Compound & Symmetry & System & Theory & Result \\
\hline
cubic magnesium monoxide & Fm-3m & primary knock-on oxygen atom, bonded to 6 Mg, 184-atom cell at 0 K, kicked along [-0.24 -0.73 1], 37° from pointing at a bonded neighbour, on a line that passes 0.7 Å from the O atom 2.9 Å ahead, one trajectory after a recoil of 24.8 eV & r2SCAN molecular dynamics & displacement of the primary knock-on atom from its lattice site at 29.05 fs 2.87 angstrom; displacement of the primary knock-on atom from its lattice site at 41.08 fs 3.18 angstrom; displacement of the primary knock-on atom from its lattice site at 63.23 fs 3.30 angstrom; displacement of the primary knock-on atom from its lattice site at 92.86 fs 2.94 angstrom; displacement of the primary knock-on atom from its lattice site at 141.38 fs 2.62 angstrom; displacement of the primary knock-on atom from its lattice site at 208.5 fs 2.60 angstrom \\
cubic elemental silicon & Fd-3m & primary knock-on silicon atom, bonded to 4 Si, 144-atom cell at 0 K, kicked along [0.03 -1 0.37], 43° from pointing at a bonded neighbour, on a line that passes 1.2 Å from the Si atom 4.3 Å ahead, one trajectory after a recoil of 15.7 eV & r2SCAN molecular dynamics & displacement of the primary knock-on atom from its lattice site at 36.55 fs 2.72 angstrom; displacement of the primary knock-on atom from its lattice site at 55.32 fs 2.81 angstrom; displacement of the primary knock-on atom from its lattice site at 83.66 fs 2.69 angstrom \\
hafnium(IV) oxide & - & primary knock-on oxygen atom, monoclinic baddeleyite structure, axes a < b < c, β = 99°, bonded to 3 Hf, 192-atom cell at 0 K, kicked about 3° off the line of one of its bonds, away from that neighbour, 33° from pointing at a bonded neighbour, 112° from the c axis, on a line that passes 1.0 Å from the O atom 2.3 Å ahead, one trajectory after a recoil of 29.7 eV & r2SCAN molecular dynamics & displacement of the primary knock-on atom from its lattice site at 2.97 fs 0.55 angstrom; displacement of the primary knock-on atom from its lattice site at 4.18 fs 0.75 angstrom; displacement of the primary knock-on atom from its lattice site at 5.45 fs 0.94 angstrom; displacement of the primary knock-on atom from its lattice site at 8.44 fs 1.24 angstrom; displacement of the primary knock-on atom from its lattice site at 12.98 fs 1.60 angstrom; displacement of the primary knock-on atom from its lattice site at 19.21 fs 2.05 angstrom \\
cubic ordered Si0.5Ge0.5 & F-43m & primary knock-on silicon atom, bonded to 4 Ge, 144-atom cell at 0 K, kicked about 3° off [-1-1-1], 68° from pointing at a bonded neighbour, on a line that passes 2.1 Å from the Ge atom 4.1 Å ahead, one trajectory after a recoil of 9.95 eV & r2SCAN molecular dynamics & displacement of the primary knock-on atom from its lattice site at 38.26 fs 2.55 angstrom; displacement of the primary knock-on atom from its lattice site at 55.08 fs 3.20 angstrom; displacement of the primary knock-on atom from its lattice site at 82.45 fs 3.81 angstrom; displacement of the primary knock-on atom from its lattice site at 127.17 fs 4.67 angstrom; displacement of the primary knock-on atom from its lattice site at 186.79 fs 4.89 angstrom; displacement of the primary knock-on atom from its lattice site at 276.22 fs 5.05 angstrom \\